Calculated properties

Pd(BF<sub>4</sub>)F (space group P4/n)
functional: r2SCAN
incompressibility: 39 GPa